Crystal & Symmetry & System & Method & Volume [Å³ per atom] \\
\hline
orthorhombic Pd$_2$Nb$_5$Hf & Immm & -2% biaxial strain in the (100) plane & HSE06 & 17 \\
LiMgTlO3 & Imm2 & - & MACE-MPA-0+D3(BJ) (machine-learned potential) & 11 \\